Calculated properties

| crystal | symmetry | functional | cell volume per atom [Å³ per atom] |
|---|---|---|---|
| Ag2S3 | R-3m | r2SCAN+D3(BJ) | 17.5 |
| BaSrGeAs2 | P21 | MACE-MPA-0 (machine-learned potential) | 30.3 |